With DFT-r2SCAN, we obtain for hcp-Ru STGB (11-22)[1-100] with Al solute (replacing ruthenium 2.3 Å from the grain-boundary plane, one solute atom for every 0.95 nm²) (remark: this method missed its lab check) an energy of the segregated solute minus that of the solute on a substitutional site in bulk Ru of -0.13 eV.

With ωB97M-V/SMD//B3LYP-D4, we obtain for TS2 (aqueous Si–O cleavage by HF2⁻, Si(OH)3-OSiF3 cluster model of SiO2) (3 further explicit waters, etchant at 1 mol/L, associative path; at this point: Si-O breaks and H transfer) a WBI(Si–O_leaving) of 0.18, an IAO-derived charge of the silicon center of 1.96 e and an IAO partial charge of the leaving oxygen atom of -1.06 e.

Calculations on bulk t-BaTiO3 (P4mm) (at -2% biaxial strain in its (001) plane) with HSE06 on r2SCAN+rVV10 geometries (remark: not checked against measurements) yield a calculated energy gap of 3.41 eV.

With transition-state theory with Eckart tunneling on ωB97M-V//ωB97X-D3(BJ), we obtain for the formation of CH3SiCl(CH3)SiCl2CH3 from SiCl(CH3)3 and SiCl2 via gas-phase insertion (remark: this method missed its lab check on rates; may be far slower at low pressure) a log10 of the reaction efficiency k/k_coll at 100 °C in the high-pressure limit of -22.3, a log10 of the reaction efficiency k/k_coll at 200 °C in the high-pressure limit of -18.9, a log10 of the reaction efficiency k/k_coll at 300 °C in the high-pressure limit of -16.7 and a log10 of the reaction efficiency k/k_coll at 400 °C in the high-pressure limit of -15.1.

Calculations on the ligand transfer F* + SiHCl(CH3)2 → Cl* + SiHF(CH3)2, which hands Cl to a top Sn atom (originally bonded to 6 F) on (001) SnF4 surface (surface area of 1.65 nm² per cell) with HSE06-D3(BJ)//r2SCAN+rVV10 (remark: not checked against measurements) yield an adsorption energy of the unreacted molecule (negative = exothermic) of -0.28 eV, a ΔEr from isolated reactants to desorbed products of -0.73 eV, an E(adsorbed products) − E(separated reactants) of -1.20 eV and an E_des(product) of 0.47 eV.

Calculations on substitutional Pd on the Si site (Pd_Si) in β-trisilicon tetranitride with DFT-r2SCAN (remark: this charge state isn't settled) yield a nearest-neighbour Pd–N distance, charge state 0 of 1.90 angstrom, a magnitude of the Pd displacement from its lattice site for defect charge 0 of 0.28 angstrom, a nearest-neighbour Pd–N distance, charge state -1 of 1.97 angstrom, a magnitude of the Pd displacement from its lattice site for defect charge -1 of 0.17 angstrom, a nearest-neighbour Pd–N distance, charge state -2 of 2.04 angstrom and a magnitude of the Pd displacement from its lattice site for defect charge -2 of 0.22 angstrom.

With r2SCAN+rVV10//rev-vdW-DF2, we obtain for CH2NH2 adsorbed on Al-terminated Al3Ta(110) (remark: the same calculation in rev-vdW-DF2 missed its lab check) a formation energy relative to CH4(g), NH3(g) and H2(g) of 0.40 eV.

Calculations on the reaction MoH2(EtCp)2* + O* → MoH2(EtCp)* + cyclo[C(CH2CH3)(O)CHCHCHCH]* on Mo(110) with rev-vdW-DF2 (remark: the saddle is only one stage's, and another may be higher; the barrier may be too low, as DFT didn't follow the whole path; DFT didn't follow the whole path) yield a stretched Mo-C bond length in the TS geometry (bond breaking) of 2.96 angstrom, a C-O bond length in the transition state (forming bond) of 1.51 angstrom, an absolute value of the transition-state imaginary frequency, frozen slab of 86 cm⁻¹, a net Bader charge of the adsorbate at the transition state of -2.21 e and a ZPVE correction to the forward barrier height of 0.01 eV.

Calculations on the gas-phase reaction MoO2Br2 + HI → MoO2BrI + HBr with ωB97M-V//ωB97X-D3(BJ) (remark: this method missed its lab check on activation energies) yield a singlet TS enthalpy relative to isolated reactants (T = 298 K) of 61.7 kJ/mol.

Calculations on the gas-phase dissociative ionization e⁻ + AlMe3(CO) → AlMe3⁺ + CO + 2 e⁻ with PBE0-D3(BJ)//ωB97X-D3(BJ) (remark: not checked against measurements) yield a thermodynamic threshold energy at 0 K of 9.09 eV.

Calculations on L12 Pt3Al (relaxed using the r2SCAN functional) with r2SCAN + Boltzmann transport with a constant relaxation time (remark: this method missed its lab check on Hall coefficients for a constant mean free path; the lattice has imaginary phonons at 295 K in one or more functionals) yield a low-field ordinary Hall constant at 295 K (positive if hole-like) of 1.90 ×10⁻¹⁰ m³/C.

Calculations on Cl at an interstitial site (Cl_i) in anatase titania (space group I41/amd) (ground-state configuration along the migration path) with DFT-PBEsol (remark: a rival form or path lies close; not checked against measurements) yield a lowest principal value of the defect elastic dipole, q = +1, Fermi energy at the valence-band maximum (expansion positive) of 10.5 eV, an intermediate principal double-force moment of the defect (elastic dipole, positive = expansive), charge +1, Fermi level at the top of the valence band of 12.8 eV and a largest eigenvalue of the defect force-dipole tensor at charge +1, with the Fermi level at the valence band edge (positive when the defect expands the lattice) of 23.2 eV.

With r2SCAN-D4//ωB97X-D3(BJ), we obtain for the gas-phase DEA reaction TaCl4Br + e⁻ → TaCl4 + Br⁻ (remark: not checked against measurements) a thermodynamic threshold energy at 0 K of -0.22 eV.

With DFT-r2SCAN, we obtain for an O atom (bonded to 3 Ga; 3.74 Å from the defect) at an O vacancy holding one H (charge -1; as H on metal; the missing O was bonded to 3 Ga; nearest metals Ga at 1.6 Å, Ga at 1.9 Å, Ga at 2.4 Å, Ga at 3.2 Å and Ga at 3.5 Å) in Ga2O3 in the amorphous phase (remark: not checked against measurements; a learned potential made the glass; metals trap two of the electrons, and in HSE06 such forms are almost never as stable as charge +1; without the cell's charged background, about 0.2 eV higher per unit of positive charge; with the core hole its sign may differ) an O 1s binding energy shift in the initial-state approximation, relative to the O mean in the pristine film of -0.05 eV and an O 1s binding energy shift in the initial-state approximation, relative to the same atom without the defect of -0.18 eV.

Calculations on the Si-terminated NbSi2(10-12) surface with one Si atom at 0.4 Å depth replaced by O (O shifts off the site during geometry optimization) with rev-vdW-DF2 (remark: this method missed its lab check on pure metals) yield an incorporation energy of O in place of Si (vs. gaseous H2O less H2 for O, crystalline Si for the removed atom) of -0.57 eV and an E_seg (vs. equivalent site 4.1 Å deep, negative when this site is preferred) of -3.15 eV.

Calculations on an O atom (neighbours Zn at 2.01 Å (which has 4 O), In at 2.11 Å (5 O), In at 2.20 Å (5 O), In at 2.32 Å (4 O); 3.29 Å from the defect) at an O vacancy (charge 0; the missing O was bonded to 3 In; nearest metals In at 1.4 Å, In at 2.1 Å, In at 2.4 Å, In at 3.3 Å and In at 3.3 Å) in amorphous indium zinc oxide with an atomic In:Zn ratio of 2:1 with LAK on r2SCAN geometries (remark: such values missed their lab check; a learned potential made the glass; the sign means little, as η is near 1) yield a NQCC C_Q for ¹⁷O of 1.39 MHz and a quadrupole asymmetry parameter η of 0.92.

With harmonic transition-state theory on RPBE//rev-vdW-DF2, we obtain for SiH2OH(a) → SiH2(a) + OH(a) on the tungsten (110) surface a log10(k1/s⁻¹), forward step, T = 200 °C of 3.5, a log10(k1/s⁻¹), forward step, T = 300 °C of 5.0, a log10(k1/s⁻¹), forward step, T = 400 °C of 6.1 and a log₁₀(k_−1/s⁻¹), reverse step, per site with θ = 1 for each reacting adsorbate, T = 300 °C of 5.4.

With r2SCAN on r2SCAN+rVV10 geometries, we obtain for a surface Zn atom (bonded to 3 O, and to Cl of the adsorbate; 1.7 Å below the adsorbate-free surface's top heavy atom) beside intact adsorbed SiMe3Cl on clean surface of InGaZnO4 in the amorphous phase (coverage = 0.86/nm2) (remark: one small patch, and a learned potential made the glass; at best metastable, as a reacted form is lower) a Bader atomic charge q(Zn) in the electronic ground state of 1.27 e and a Bader charge of Zn with the core hole (hole charge included) of 1.85 e.

Calculations on Si on Sn's site in rutile SnO2 (space group P42/mnm) (charge +1, spin 1/2, about C2v symmetry, nucleus: Sn with 6 O at 2.03 to 2.24 Å, 2.24 Å from the atom with the most spin, mean of 2 alike) with DFT-HSE06 (remark: the isotropic part lacks core polarization) yield a smallest-magnitude ¹¹⁹Sn A-tensor principal component of 92.0 MHz, an intermediate-magnitude principal component of the tin-119 hyperfine interaction of 96.5 MHz and an A(¹¹⁹Sn) principal value (largest in magnitude) of 113 MHz.

With transition-state theory on r2SCAN+rVV10, we obtain for the reaction AsH3(g) → AsH2* + H* (dissociative adsorption) at the two atoms of one dimer (bare Ge and bare Ge) on clean silicon (001) surface with a 2×1 reconstruction (A = 2.36 nm² per surface cell) (remark: this method missed its lab check on barriers) a decadic logarithm of the rate per available site in 1/s, from the gas phase over the barrier, at 1 Torr and 400 °C of 3.4, a decadic logarithm of the rate per available site in 1/s, from the gas phase over the barrier, at 1 Torr and 600 °C of 3.2, a decadic logarithm of the rate per available site in 1/s, from the gas phase over the barrier, at 1 Torr and 800 °C of 3.1 and a decadic logarithm of the rate per available site in 1/s, from the gas phase over the barrier, at 1 Torr and 1000 °C of 3.1.

With r2SCAN+rVV10, we obtain for initially bare α-Al2O3(0001), after replacing 0.7 O per nm² by 2 F each (1.37 nm² cell) a mean atoms-in-molecules (AIM) charge by Bader partitioning for added F with Al coordination number 1 of -0.89 e and a r(F-Al), average bond length for added F atoms bonded to 1 Al of 1.650 angstrom.

Calculations on the gas-phase reaction Al(CH3CH(CH3)O)(CH3)2 + Si(OH)(OSiH3)3 → Al(OSi(OSiH3)3)(CH3CH(CH3)O)(CH3) + CH4 (second reactant: a molecular model of a lone silanol; surface modeled: silica) with PW6B95-D3(BJ)//ωB97X-D3(BJ) (remark: not checked against measurements; the new group bends back onto the metal, which a surface may not allow) yield an enthalpy change of the reaction at 298 K of -191.7 kJ/mol.

Calculations on Co on Hf's site in HfZrO4 (space group Pc) (net spin 3 μB at charge -2 and 2 μB at charge -3) with DD-r2SCAN yield an offset ΔQ of the potential energy curve minima for charge states -2 and -3 of 4.23 amu^½ Å and a largest atom displacement on changing charge state, -2/-3 of 0.45 angstrom.

With DFT-r2SCAN, we obtain for a Ga atom (neighbours O at 1.78, 1.94 and 1.95 Å; H at 1.54 Å; nearest metal Ga at 3.08 Å; 1.54 Å from the defect) at interstitial H (charge -1; as H on metal; nearest metals Ga at 1.5 Å, Ga at 1.9 Å, Ga at 3.1 Å, Ga at 3.6 Å and In at 3.8 Å) in amorphous In-Ga-Zn oxide (In:Ga:Zn = 2:3:1) (remark: not checked against measurements; a learned potential made the glass; usually not the lowest form at this charge; includes a lasting rearrangement of the glass; without the cell's charged background, about 0.2 eV higher per unit of positive charge; with the core hole its sign may differ) a Ga 1s binding energy shift in the initial-state approximation, relative to the Ga mean in the pristine film of 0.04 eV and a Ga 1s binding energy shift in the initial-state approximation, relative to the same atom without the defect of -0.05 eV.

With r2SCAN-D4/SMD//B3LYP-D4, we obtain for the Si(OH)-NH + H3PO4 reaction (aq, Si–N cleavage, corner site of the Si4(NH)6 cage model of silicon nitride, other corners bearing H) (3 additional explicit H₂O, etchant at 1 mol L⁻¹, associative reaction path) (remark: this method missed its lab check; the change with temperature is unreliable; ωB97M-V's Si-N barriers are far below those from measured etch rates) a log10 k (Eyring, per bond, k in s⁻¹, 80 °C, 1 M etchant) of 10.3 and a log10 k (Eyring, per bond, k in s⁻¹, 160 °C, 1 M etchant) of 10.6.

Calculations on gaseous ZrBr2 (name: zirconium dibromide) with binary-encounter-Bethe (BEB) theory on Hartree-Fock orbitals with an ωB97M-V threshold (remark: not checked against measurements; its ionization threshold is unsure; Hartree-Fock's electronic state may differ from DFT's) yield a Maxwell-averaged electron ionisation rate coefficient ⟨σv⟩ at Te = 2 eV of 7.8e-16 m³/s, a Maxwell-averaged electron ionisation rate coefficient ⟨σv⟩ at Te = 3 eV of 4.9e-15 m³/s, a Maxwell-averaged electron ionisation rate coefficient ⟨σv⟩ at Te = 5 eV of 2.6e-14 m³/s and a Maxwell-averaged electron ionisation rate coefficient ⟨σv⟩ at Te = 10 eV of 1.1e-13 m³/s.

Calculations on the aqueous reaction PH(O)(OCH2CH3)2 + H2O → CH3CH2OH + PH(O)(OH)(OCH2CH3) (undissociated molecules at 1 mol/L in pure water, no explicit solvent) with ωB97M-V/C-PCM//B3LYP-D4 (remark: checked against only a few measurements) yield a reaction free energy at 25 °C of -5.0 kJ/mol.

With B3LYP-D4/C-PCM with no outer waters, we obtain for ZnCl3(OH)²⁻ (aq) (tetrahedral configuration, multiplicity 1) a highest ν_harm of 3806 cm⁻¹.

Calculations on an isolated Zr⁰–In⁰ atom pair (lowest-energy state found, zero impact parameter, as a function of c.m. collision energy) with scalar-relativistic CCSD(T) (remark: not checked against measurements) yield an internuclear separation at closest approach for E = 1 eV of 2.229 angstrom, an internuclear separation at closest approach for E = 3 eV of 2.058 angstrom, an internuclear separation at closest approach for E = 30 eV of 1.518 angstrom and an internuclear separation at closest approach for E = 100 eV of 1.201 angstrom.

With DFT-HSE06, we obtain for a dangling bond on an N atom bonded to two Si, near Si3N4/polar-Al0.25Ga0.75N interfaces (3.4 Å into the amorphous Si3N4 from interface 2, the N face, (000-1), of Al0.25Ga0.75N against Si3N4, Fermi level at the VBM of Al0.25Ga0.75N, against H2 molecules) (remark: one site in one model; the defect moves or rebonds away from this site; not checked against measurements) an E_f from the H-passivated site, q = +1 of 0.70 eV.

With PBE0-D3(BJ)//ωB97X-D3(BJ), we obtain for the gas-phase dissociative ionization e⁻ + AsEt3 → AsEt2⁺ + C2H5 + 2 e⁻ (remark: not checked against measurements) a thermodynamic threshold energy at 0 K of 9.92 eV.

With PBEsol on r2SCAN geometries, we obtain for the I2 stacking fault on (0001) in GaN (space group P63mc) (remark: the same calculation in r2SCAN missed its lab check) a fault energy per unit area of 43.2 mJ/m².